Computed values

r²SCAN predicts that intermetallic Sr$_2$CaPd$_2$Pt$_7$ [R-3m] has an avg. Im ε$_{inter}$ for λ from 800 to 2500 nm of 44.

r²SCAN gives intermetallic Pd$_3$Ag$_3$Au$_2$ [Pmmm] an avg. Im ε$_{inter}$ for λ from 800 to 2500 nm of 20.

r²SCAN predicts that LaAu9In2 [R-3m] has an avg. Im ε$_{inter}$ for λ from 800 to 2500 nm of 49.

r2SCAN+rVV10 predicts that intermetallic Ba$_2$In$_3$Bi$_2$ [C2/m] has an avg. Im ε$_{inter}$ for λ from 800 to 2500 nm of 20.

r²SCAN gives intermetallic Sc$_4$Ni$_2$PdIn [R-3m] an avg. Im ε$_{inter}$ for λ from 800 to 2500 nm of 27.

r2SCAN+rVV10 predicts that Y6Sn2SbSe3 [C2/m] has an avg. Im ε$_{inter}$ for λ from 800 to 2500 nm of 9.2.

r²SCAN predicts that GaSc$_6$Te$_3$S$_2$ [C2/m] has an avg. Im ε$_{inter}$ for λ from 800 to 2500 nm of 10.

r2SCAN+rVV10 gives Ti$_2$CTe$_2$ [P-3m1] an avg. Im ε$_{inter}$ for λ from 800 to 2500 nm of 29.

r²SCAN predicts that PtCa$_2$GeSi$_2$ [Fmmm] has an avg. Im ε$_{inter}$ for λ from 800 to 2500 nm of 20.

r²SCAN predicts that VCuGe$_2$ (vanadium copper germanide) [P4/nmm] has an avg. Im ε$_{inter}$ for λ from 800 to 2500 nm of 29.

r²SCAN gives intermetallic Sc$_4$ZrGa$_5$ [P4/mmm] an avg. Im ε$_{inter}$ for λ from 800 to 2500 nm of 27.

r²SCAN gives Zr4NbNi5Sn5 [R3m] an avg. Im ε$_{inter}$ for λ from 800 to 2500 nm of 3.0.

r²SCAN gives intermetallic ZrPt$_5$Au$_2$ [Fmmm] an avg. Im ε$_{inter}$ for λ from 800 to 2500 nm of 49.

r2SCAN+U predicts that SrBiMn2O6 [I4mm] has an avg. Im ε$_{inter}$ for λ from 800 to 2500 nm of 3.1.

r²SCAN predicts that intermetallic TiGa$_2$Al [I-4m2] has an avg. Im ε$_{inter}$ for λ from 800 to 2500 nm of 15.

r²SCAN predicts that intermetallic Pd$_4$AuSn [C2/m] has an avg. Im ε$_{inter}$ for λ from 800 to 2500 nm of 33.

r²SCAN gives intermetallic V$_2$Ru$_3$Ga [P4/mmm] an avg. Im ε$_{inter}$ for λ from 800 to 2500 nm of 26.

r²SCAN gives intermetallic NbPt$_6$In [P4/mmm] an avg. Im ε$_{inter}$ for λ from 800 to 2500 nm of 37.

r²SCAN predicts that intermetallic Ag$_5$Au$_3$ [I-4m2] has an avg. Im ε$_{inter}$ for λ from 800 to 2500 nm of 21.

r²SCAN gives intermetallic NiIr$_4$CuGa$_2$ [P4/mmm] an avg. Im ε$_{inter}$ for λ from 800 to 2500 nm of 31.

r²SCAN gives intermetallic CaZrTiIr$_2$ [I-4m2] an avg. Im ε$_{inter}$ for λ from 800 to 2500 nm of 21.

r²SCAN predicts that intermetallic TiIr$_2$ [Cmmm] has an avg. Im ε$_{inter}$ for λ from 800 to 2500 nm of 30.

r²SCAN predicts that Zr$_6$C$_5$ (zirconium carbide) [C2/m] has an avg. Im ε$_{inter}$ for λ from 800 to 2500 nm of 18.

r²SCAN predicts that Sr2PdPt [P21/m] has an avg. Im ε$_{inter}$ for λ from 800 to 2500 nm of 24.

r²SCAN gives Y$_5$ZnS$_4$ (yttrium zinc sulfide) [I4/m] an avg. Im ε$_{inter}$ for λ from 800 to 2500 nm of 26.

r²SCAN gives intermetallic Pt$_6$CuIn [P4/mmm] an avg. Im ε$_{inter}$ for λ from 800 to 2500 nm of 45.

r²SCAN gives intermetallic Cr$_4$Al$_3$ [I4/mmm] an avg. Im ε$_{inter}$ for λ from 800 to 2500 nm of 18.

r²SCAN gives intermetallic VZnAl$_2$ [I-4m2] an avg. Im ε$_{inter}$ for λ from 800 to 2500 nm of 19.

r²SCAN gives MgRhP (magnesium rhodium phosphide) [P-62m] an avg. Im ε$_{inter}$ for λ from 800 to 2500 nm of 13.

r²SCAN gives Pd$_5$CuGe (palladium copper germanide) [C2/c] an avg. Im ε$_{inter}$ for λ from 800 to 2500 nm of 44.

r²SCAN gives Ca$_2$Mg$_3$Si$_4$ (calcium magnesium silicide) [C2/m] an avg. Im ε$_{inter}$ for λ from 800 to 2500 nm of 15.

r²SCAN predicts that Ru$_2$Sr$_2$CP$_2$ [C2/m] has an avg. Im ε$_{inter}$ for λ from 800 to 2500 nm of 16.